Simulation summary

r2SCAN meta-GGA predicts that Fr2Tl3Pb (space group C2/c) has an electric field gradient V_zz at Fr of 13.9 ×10²¹ V/m², a Fr quadrupolar asymmetry parameter η_Q of 0.22, an electric field gradient V_zz at Pb of -21.0 ×10²¹ V/m² and a Pb quadrupolar asymmetry parameter η_Q of 0.43.
r2SCAN+rVV10 gives monoclinic (NH4)2SO3·H2O (space group P21/c) an electric field gradient V_zz at S of -20.4 ×10²¹ V/m², a S quadrupolar asymmetry parameter η_Q of 0.01, an abs(C_Q) for S of 34.2 MHz and a position of the highest-frequency peak in the sulfur NQR spectrum of 17.1 MHz.